At the rVV10 level, Se2 Te2 V1 W1 (space group No. 156) shows an elastic constant C13 of 13.10 GPa, an elastic constant C33 of 51.77 GPa, an elastic constant C44 of 10.51 GPa, a largest spin moment on one atom of 0.880 μB and a Poisson's ratio (Hill average) of 0.260. At the DFT-r2SCAN level, Ag2HgGeTe2S2 (space group C2) shows a highest zone-centre vibration of the computed cell of 355.6 cm⁻¹ and an energy of mixing from Ag2HgGeS4 and Ag2HgGeTe4 in the I-42m structure of 10.75 meV/atom. At the PET-OMat-S (machine-learned potential) level, Ca2 Ni2 V1 (space group No. 12) shows an energy of formation of 0.03 eV/atom. According to PET-OMat-S (machine-learned potential), Ca1 Ni1 Si1 (space group No. 129) has a shear modulus (Hill average) of 32.47 GPa, a Young's modulus (Hill average) of 82.14 GPa, an elastic constant C11 of 129.2 GPa, an elastic constant C12 of 17.65 GPa, an elastic constant C13 of 44.50 GPa and an elastic constant C33 of 65.64 GPa.